PBE+D3(BJ) predicts that a sheet of Sb2S3 (Pnma) (1 layer) has an electron affinity (EA) of 4.21 eV. GGA-PBEsol predicts that Pt substituting for Au in Au (Fm-3m) (1 in 27) (remark: doubtful) has an electronic density of states near the Fermi level (within about 0.4 eV) of 0.248 states/eV per atom. GGA-PBEsol predicts that the neutral H interstitial in Ge3 Ti5 (P6₃/mcm, hexagonal) (supercell of 32 atoms, under titanium-rich conditions) (remark: doubtful: it includes the strain energy of another functional's geometry) has a formation energy E_f of -0.66 eV. GGA-PBE gives C1 Nb2 O1 (P-6m2, hexagonal) a formation energy from the elements of -1.17 eV atom⁻¹. PW91 gives Ge18 Pb1 Si1 (Pm, monoclinic) (remark: doubtful: it includes the strain energy of another functional's geometry) a formation energy from the elements of 0.05 eV atom⁻¹. r2SCAN meta-GGA predicts that Cl3 Y1 (C2/m, monoclinic) (remark: doubtful: it includes the strain energy of another functional's geometry) has a formation energy from the elements of -2.63 eV atom⁻¹. When it is measured, the formation enthalpy is -1000 kJ/mol (monoclinic, 298 K). HSE06 hybrid DFT gives a (010)-oriented Al5 In1 P6 surface (Cm, monoclinic) (17.6 Å thick layer) an electron affinity (EA) of 4.29 eV. SevenNet-l3i5 (machine-learned potential) predicts that cubic SrZrO₃ has an aggregate compressional wave velocity V_P of 7.263 km s⁻¹, a shear sound speed (polycrystalline) of 4.107 km s⁻¹ and a Debye temperature from elastic wave velocities of 554.1 K. GGA-PBE gives a (100)-oriented tetragonal perovskite SrHfO₃ surface (11.6 Å thick layer) (remark: doubtful) a calculated bandgap energy of 3.76 eV. In experiments on bulk SrHfO3 (cubic perovskite, Pm-3m), the band gap is 6.1 eV. GGA-PBEsol predicts that the (100) surface of TiNbGe2Si2 (C2) (6.4 Å film) has a workfunction of 4.29 eV. rSCAN gives a (010) film of Pb1 Te1 (around 8 angstroms thick, outermost tellurium swapped out for sulfur) an electron affinity (EA) of 4.06 eV. rev-vdW-DF2 gives a (100)-oriented Mo5 W1 surface (C2/m, monoclinic) (11.5 Å thick layer) a calculated bandgap energy of 0.00 eV.